Q: What does r2SCAN+rVV10//rev-vdW-DF2 give for the surface reaction RhF₂(ads) + H(ads) → RhF(ads) + HF(ads) on Rh(111) (remark: this method puts whole depositions too far uphill; the slab's lower magnetic state isn't used)?
A: The energy of reaction with all species adsorbed separately is 0.81 eV.

Task: estimate the r2SCAN+rVV10 result for the reaction SiH4(g) → SiH3* + H* (dissociative adsorption) at neighbouring atoms of two dimers in one row (bare Ge and bare Ge) on clean Si(001)-(2×1) (2.36 nm² slab cell).
Answer: transition-state interatomic distance of the Si–Ge bond made in the reaction 2.79 Å, transition-state interatomic distance of the H–Ge bond made in the reaction 1.80 Å, d(Si–H) at the TS (bond cleaved) 1.71 Å and lower bound on the imaginary frequency of the transition state 317 cm⁻¹

Task: estimate the transition-state theory on rev-vdW-DF2 result for an individual Zn adatom on the bare Ta-terminated (0001) face of θ-phase TaN (remark: the same calculation in r2SCAN+rVV10 missed its lab check on barriers).
Answer: site-to-site jump frequency per path along the easiest direction at 25 °C 3.8e+08 s⁻¹, site-to-site jump frequency per path along the easiest direction at 100 °C 2.2e+09 s⁻¹, site-to-site jump frequency per path along the easiest direction at 250 °C 1.7e+10 s⁻¹ and site-to-site jump frequency per path along the easiest direction at 400 °C 5.2e+10 s⁻¹

Q: What does optB88-vdW//rev-vdW-DF2 give for the reaction NH* → H* + N* on Si/Ti-terminated Ti5Si3(0001) (remark: the same calculation in rev-vdW-DF2 missed its lab check; the program warned about an electronic state)?
A: The activation energy from the adsorbed reactant is 1.01 eV.

Task: estimate the r²SCAN result for a defect pair of a Si dopant on a Hf site and an O interstitial in baddeleyite-type hafnium oxide (charge 0, at a 4-fold site of O, C1 symmetry, atom: the defect's Si, with 5 O as neighbours).
Answer: highest single-atom vibrational wavenumber with all other atoms frozen 570 cm⁻¹, second-highest vibrational wavenumber from the single-atom partial Hessian (all other atoms frozen) 530 cm⁻¹ and Einstein-oscillator wavenumber ν̃_E for one atom vibrating along its axis of smallest force constant in an otherwise rigid lattice 478 cm⁻¹

Q: What does PBEsol + non-self-consistent spin-orbit coupling on rescaled r2SCAN geometries give for a freestanding 1.1-nm-thick (100)-oriented thin film of cobalt monosilicide in P2₁3 (slab of 20 atomic layers ending in Co/Si on each side, both truncated 0.87 Å above the next Co/Si plane, 300 K, current flow along the in-plane <100> axis of higher conductance) (remark: not checked against measurements; functionals differ widely on its moments)?
A: The width-normalized ballistic conductance at ΔE_F = -0.2 eV is 4.16 G₀/nm, the width-normalized ballistic conductance at ΔE_F = -0.1 eV is 3.14 G₀/nm, the width-normalized ballistic conductance at ΔE_F = +0.1 eV is 4.34 G₀/nm and the width-normalized ballistic conductance at ΔE_F = +0.2 eV is 3.86 G₀/nm.

Q: What does r²SCAN give for an Al dopant on a Si site in sinoite (disilicon dinitride oxide) (total magnetization (μB): 1 for q = 0, 0 for q = -1) (remark: this method missed its lab check)?
A: The (-1/0) CTL above the VBM is 0.35 eV and the (-1/0) CTL below the CBM is 5.28 eV.

Task: estimate the HSE result for an As dopant on an In site in indium phosphide (electrically neutral) (remark: from a small supercell, whose images affect the defect strongly).
Answer: diagonal element of the isotropic on-site force-constant matrix of As 7.8 eV/Å²

Q: What does PBE0-D3(BJ) give for the gas-phase reaction Al(CH3O)I2 → Al(CH3O)I + I (remark: not checked against measurements)?
A: The ΔH_298K of reaction is 324.1 kJ/mol and the reaction entropy ΔS at T = 298 K and p = 1 bar is 134 J/(mol K).

Q: What does r²SCAN give for Co-doped antipolar orthorhombic Pbca HfO₂ with 6.25% Co on the cation sites and 3.12% charge-compensating O vacancies on the O sites (unstressed, disorder represented by a single Hf₃₀Co₂O₆₂ quasirandom cell) (remark: not checked against measurements)?
A: The shortest edge length of the pseudo-cubic unit cell is 4.996 Å, the intermediate axis length of the pseudocubic unit cell is 5.081 Å and the longest pseudocubic lattice parameter is 5.218 Å.

Q: What does transition-state theory on r2SCAN+rVV10 give for the reaction [C2H5O]* + HfI4 → I* + [C2H5O]HfI3 at a full inhibitor layer of ethanol (bound by EtOH → C2H5O* + ½ H2; 6.7 per nm²), less one molecule per cell, on W (110), bare (in-plane cell area 1.48 nm², pressure of the gas 10 Pa) (remark: not checked against measurements; a lower path may exist; from a constrained structure, not a true saddle; the reference layer relaxed to a lower form; the top may be a constrained point on the way into the layer; with estimated vibrations)?
A: The log10 of the first-order pre-exponential factor for reaction of the adsorbed species in s⁻¹ at 250 °C is 12.9 and the log10 k_fwd (k_fwd in s⁻¹, adsorbed reactant) at 250 °C is -3.0.

Task: estimate the ωB97M(2)//PBE0-D3(BJ) result for the gas-phase reaction HfEt(NMe2)3 → HfH(NMe2)3 + C2H4 (remark: not checked against measurements).
Answer: ΔH_298K for the reaction 116.6 kJ/mol

Task: estimate the DD-r2SCAN result for a defect pair of an O dopant on a N site and a N vacancy defect in β-silicon nitride in P6₃/m (global-minimum configuration found for each charge state) (remark: the pair may not be bound; not checked against measurements).
Answer: lowest eigenvalue of the elastic dipole tensor in charge state +2, with the Fermi level at the VBM (positive for lattice expansion) -16.6 eV, elastic dipole tensor, middle principal component, q = +2, E_F at VBM, positive if the defect expands the lattice -5.0 eV and highest principal component of the elastic dipole tensor, P_max (charge state +2, Fermi level at the valence band maximum, positive for expansion of the host) 8.8 eV

Q: What does r2SCAN+rVV10 give for an isolated Ru adatom on Cu(111) with 25% Pb in the top layer (remark: the adatom is metastable, as it's lower once it enters or rearranges the surface; functionals disagree on its spin; the added element's arrangement is assumed)?
A: The energy change on exchange with a surface atom is -0.746 eV.

Task: estimate the r2SCAN + transition-state theory with r2SCAN vibrations result for a Rh interstitial in rhodium silicide in Pnma (remark: this method missed its lab check on diffusion in compounds).
Answer: log10 D_d ∥ b (defect diffusivity in cm²/s, T = 300 °C) -10.6

Q: What does HSE give for ZrO₂ in the polar orthorhombic Pca2_1 structure with Sc replacing 6.25% of the cations and O vacancies on 1.56% (compensating) and 3.12% (uncompensated) of the O sites (stress-free, one Zr₃₀Sc₂O₆₁ SQS, monodomain, 1 = long axis, 3 = polarization direction with fluorite as the nonpolar reference) (remark: not checked against measurements)?
A: The elastic stiffness C11 is 331 GPa, the elastic stiffness C22 is 379 GPa, the elastic stiffness C33 is 376 GPa, the elastic stiffness C23 is 127 GPa, the elastic stiffness C13 is 101 GPa and the elastic stiffness C12 is 131 GPa.

Task: estimate the r2SCAN+rVV10//PBE0-D3(BJ) result for the gas-phase reaction Al(iPr-amd)(C2H5)2 → Al(iPr-amd)(C2H5) + C2H5 (iPr-amd: N,N'-diisopropylacetamidinate) (remark: not checked against measurements).
Answer: ΔH_298K of reaction 302.7 kJ/mol

Task: estimate the optB88-vdW//rev-vdW-DF2 result for the transfer of SiCl from adsorbed cyclo[C(CH₃)(SiCl)CHCHCHCH] to the Si-terminated (011) face of PtSi (axis order b < a < c) to leave an adsorbed MeCp ligand (remark: the same calculation in rev-vdW-DF2 missed its lab check; the surface itself rearranges; no saddle, as the path falls straight to the products).
Answer: proposed-path barrier height above the adsorbed initial state 0.70 eV

Task: estimate the ωB97M-V/C-PCM//B3LYP-D4 result for the aqueous cleavage of the Si-As bond of SiH2(OH)-AsH2 (a cluster model of arsenic-doped silicon) by HF2⁻ (3 further explicit waters, etchant at 1 mol/L, associative path) (remark: this method missed its lab check).
Answer: reactant-complex free energy at 25 °C, referenced to the free reactants 21.0 kJ/mol, Gibbs energy of activation Δ‡G for TS1 measured from the isolated reactants (formation of the Si-F bond, 25 °C) 48.0 kJ/mol, ΔG of the adduct intermediate with respect to the separate reactants at 25 °C 27.8 kJ/mol, free-energy change from the separated reactants to the second transition state (Si–As bond scission accompanied by hydrogen transfer) at 25 °C 25.0 kJ/mol and Gibbs energy ΔG of the post-reactive complex relative to the reactants at infinite separation (25 °C) -77.0 kJ/mol

Q: What does r2SCAN with HSE06 band edges give for an interstitial As atom in c-boron nitride (remark: a lower state may be missing; not converged with the cell's size; the guest may have taken a host atom's site)?
A: The ZPL for capture of a valence-band hole (initial charge state 0) is 3.00 eV, the lattice relaxation energy for hole capture by the 0 charge state is 1.85 eV and the free-to-bound emission linewidth at room temperature (hole capture in charge state 0) is 0.82 eV.

Task: estimate the ωB97X-D3(BJ) result for gaseous Ti(SiH3)Cl3⁻ (doublet, anion of: trichloro(silyl)titanium).
Answer: lowest spin population on an individual chlorine atom from Hirshfeld analysis 0.00 and highest Hirshfeld-partitioned spin population at a single Cl center 0.03

Task: estimate the r2SCAN ΔSCF on r2SCAN+rVV10 geometries result for a C atom (in C5H9N2, which has no bond to the surface; bonded to H, C and N; one of 2 alike) of reacted 1,3-dimethylimidazol-2-ylidene (turned into C5H9N2 (with H from the slab, with no bond to the surface)) on 4H-SiC(0001) with each outermost Si capped by one OH (adsorbed at a surface density of 1.02 × 10¹⁴ per cm²) (remark: an idealized termination; other products may be lower).
Answer: C 1s core-level binding energy (CLBE, from the surface's pre-adsorption vacuum level, aligned to one measured peak) 292.45 eV, C 1s core-level shift with respect to the substrate line 4.80 eV, C 1s XPS shift due to initial-state effects, measured from the substrate's own peak 3.24 eV and final-state component of the C 1s CLS (referenced to the substrate line) 1.56 eV

Q: What does ωB97M-V//ωB97X-D3(BJ) give for the gas-phase oxidative addition Ru(Me-amd)2(CO) + H2O → RuH(Me-amd)2(OH)(CO) (Me-amd: N,N'-dimethylacetamidinate) (remark: this method missed its lab check on transition metals' reaction enthalpies)?
A: The 298 K reaction enthalpy is 37.3 kJ/mol, the molar Gibbs energy change on reaction at 100 °C and a pressure of 1 bar is 102.3 kJ/mol, the molar Gibbs energy change on reaction at 200 °C and a pressure of 1 bar is 118.4 kJ/mol, the molar Gibbs energy change on reaction at 300 °C and a pressure of 1 bar is 134.1 kJ/mol and the molar Gibbs energy change on reaction at 400 °C and a pressure of 1 bar is 149.3 kJ/mol.

Q: What does HSE give for a defect pair of a Sb substitutional and an interstitial H atom in silicon (global-minimum configuration found for each charge state)?
A: The lowest eigenvalue of the elastic dipole tensor in charge state 0 (positive for lattice expansion) is 7.5 eV, the second-largest principal component of the elastic dipole tensor for charge state 0 (positive if the defect expands the lattice) is 7.5 eV and the elastic dipole tensor, max. principal value (q = 0, > 0 for expansion) is 9.0 eV.

Task: estimate the PBEsol ΔSCF on r2SCAN+rVV10 geometries result for a C atom (in C7H19HfN2O; bonded to 3 H and O) of the adsorbed product of the step O-Hf(NEtMe)3* + MeOH → O-Hf(NEtMe)2(OMe)* + HNEtMe (earlier: Hf(NEtMe)4 binds at O-H and loses NEtMe as HNEtMe) on low-cristobalite SiO₂ (101) facet terminated by single silanols at 4.9/nm² (adsorbed at a surface density of 0.61 × 10¹⁴ per cm²) (remark: not checked against measurements; the product may have lower forms).
Answer: C 1s binding energy shift relative to C bonded to 3 H and O in gas-phase methanol -0.94 eV

Q: What does PBEsol ΔSCF on r2SCAN+rVV10 geometries give for a C atom (bonded to 2 H and C) of gaseous propene (isolated molecular species)?
A: The E_B(C 1s) (E_vac = 0, calibrated to one experimental line) is 290.29 eV and the C 1s core-level shift with respect to C bound to 4 H atoms in gaseous CH₄ is -0.55 eV.

Q: What does ωB97M(2)//PBE0-D3(BJ) give for the gas-phase reaction Al(dmap)I2 → AlI2 + dmap (dmap: 1-dimethylamino-2-propoxide) (remark: not checked against measurements)?
A: The ΔH_298K of reaction is 590.2 kJ/mol.

Q: What does RPBE ΔSCF on r2SCAN+rVV10 geometries give for a Cl atom (bonded to Mo, and to Ir of the surface; Cl-Mo 2.72 Å, Cl-surface Ir 2.38 Å) of intact adsorbed MoO2Cl2 on bare (111)-oriented iridium surface (adsorbed at a surface density of 0.98 × 10¹⁴ per cm²) (remark: not checked against measurements; partly dissociated, with a bond stretched by over 18%; at best metastable, as a reacted form is lower)?
A: The Cl 2p3/2 core-electron binding energy shift (ΔCEBE) relative to Cl bound to Mo in an isolated MoO₂Cl₂ molecule once the adsorbate-free substrate's work function is added is -3.33 eV.

Q: What does LC-ωPBE-D3(BJ)/SMD//B3LYP-D4 give for the aqueous cleavage of the Si-N bond of Si(OH)3-NHSiH3 (a cluster model of silicon nitride) by HF2⁻ (3 further explicit waters, etchant at 1 mol/L, an alternative to the lowest path found, associative path) (remark: this method missed its lab check; ωB97M-V's Si-N barriers are far below those from measured etch rates)?
A: The maximum Gibbs energy rise from the reactants or any minimum to a later transition state at 25 °C is 68.0 kJ/mol.

Q: What does rev-vdW-DF2 give for the reaction SiI2* → SiI* + I* on Si-terminated CoSi2(111) (remark: not checked against measurements)?
A: The energy of reaction with all species adsorbed separately is -0.38 eV.

Q: What does TASK give for V_O near the a-Al₂O₃/a-In₃GaZn₂O₈ interface (1.4 Å from interface 2 in a-In₃GaZn₂O₈, coordinated by 1 Ga, 2 In and 1 Zn) (remark: one site in one model; the glass itself may hold the carrier; not converged with the cell's size; a lower structure may be missing; the same calculation in HSE06 missed its lab check)?
A: The E(+2/0) − E_V, with E_V of amorphous In₃GaZn₂O₈ is 1.35 eV.

Task: estimate the HSE06 on r2SCAN geometries result for an O vacancy (charge +1; the missing O was bonded to 4 Zn; nearest metals Zn at 1.9 Å, Zn at 2.0 Å, Zn at 2.3 Å, Zn at 2.5 Å and Zn at 2.6 Å) in non-crystalline In–Ga–Zn oxide with [In]:[Ga]:[Zn] = 1:3:6 (remark: not checked against measurements; a learned potential made the glass; it may ionize in a larger cell; this form is never the stable one in HSE06).
Answer: square root of the second central moment of the full EPR spectrum due to In, Ga and H hyperfine interactions 22.1 mT, standard deviation of the complete electron paramagnetic resonance line shape from hyperfine coupling to all indium, gallium and hydrogen nuclei but the single largest contributor 15.4 mT and spin-density participation ratio normalised to a cell of about 150 atoms 0.086